{"formula": "Al₄Ag₈Y", "sg": "C2/m, no. 12", "xc": "r2SCAN", "density of electronic states g(E) within roughly 0.4 eV on either side of the Fermi level [states/eV per atom]": 0.321}
{"formula": "Nb3Au", "sg": "Pm-3n", "case": "In substituting for Au, 1 in 8", "xc": "SG4", "density of electronic states g(E) within roughly 0.4 eV on either side of the Fermi level [states/eV per atom]": 1.148}
{"formula": "Sn₂Ge₃", "sg": "Cm, no. 8", "case": "Pb at the Sn position (next to 3 Ge and 1 Sn), substituted fraction x = 1/12", "xc": "r2SCAN+rVV10", "density of electronic states g(E) within roughly 0.4 eV on either side of the Fermi level [states/eV per atom]": 0.075}
{"formula": "L12 Pt3In", "sg": "Pm-3m", "case": "Rh substituting for In, 1 in 8", "xc": "HSE06", "density of electronic states g(E) within roughly 0.4 eV on either side of the Fermi level [states/eV per atom]": 0.608}
{"formula": "Ga₄Ag₃CuPt₈", "sg": "Immm, no. 71", "xc": "r2SCAN", "density of electronic states g(E) within roughly 0.4 eV on either side of the Fermi level [states/eV per atom]": 0.253, "ΔH_mix relative to Pt₂CuGa (I4/mmm) and Pt₂AgGa (I4/mmm) [meV/atom]": -0.988}
{"formula": "Al₂MoNb₃C₂", "sg": "P3m1, no. 156", "xc": "r2SCAN", "density of electronic states g(E) within roughly 0.4 eV on either side of the Fermi level [states/eV per atom]": 0.369}
{"formula": "NaCl-type gallium telluride", "xc": "PBEsol", "remark": "doubtful", "density of electronic states g(E) within roughly 0.4 eV on either side of the Fermi level [states/eV per atom]": 0.451}
{"formula": "Nb₄Ta₄AsP₇", "sg": "Cm, no. 8", "case": "Mo at the Ta position (site 2 of 4), substituted fraction x = 1/8", "xc": "WC", "density of electronic states g(E) within roughly 0.4 eV on either side of the Fermi level [states/eV per atom]": 0.271}
{"formula": "AlAuMoTi", "sg": "Pmmm, no. 47", "case": "neutral antisite Al on the Ti sublattice, periodic cell with 32 atoms", "xc": "PBEsol", "density of electronic states g(E) within roughly 0.4 eV on either side of the Fermi level [states/eV per atom]": 0.624}
{"formula": "CuTa₂", "sg": "Fmmm, no. 69", "xc": "PBEsol", "density of electronic states g(E) within roughly 0.4 eV on either side of the Fermi level [states/eV per atom]": 0.729}
{"formula": "Y2Sn3Sb", "sg": "I41/amd", "case": "Al substituting for Sn (12-fold site), 1 in 12", "xc": "LDA", "density of electronic states g(E) within roughly 0.4 eV on either side of the Fermi level [states/eV per atom]": 0.406}
{"formula": "NbMoS2Se2", "sg": "P-1", "case": "neutral Mo-on-Se antisite (next to 2 Mo and 1 Nb), 24-atom cell", "xc": "rVV10", "remark": "doubtful: it relaxed to a cell whose proportions differ from the given one's by over 8%", "density of electronic states g(E) within roughly 0.4 eV on either side of the Fermi level [states/eV per atom]": 0.448}